rhombohedral indium gallium zinc oxide (ZnInGaO<sub>4</sub>) (space group R3m, #160), Mn<sub>Zn</sub> center, ordered configuration, +3 charge state, 2 unpaired spins by r2SCAN meta-GGA -> d(Mn–O) for the 3 closest O atoms 1.73 Å, longitudinal force constant Φ<sub>L</sub>(Mn–O) for the 3 O atoms nearest to Mn 20.2 eV/Å², Mn–O distance (4th nearest O atom) 1.78 Å, Mn–O stretching force constant for the 4th nearest O atom 12.4 eV/Å², Mn–O distance (5th nearest O atom) 2.27 Å, Mn–O stretching force constant for the 5th nearest O atom -2.4 eV/Å²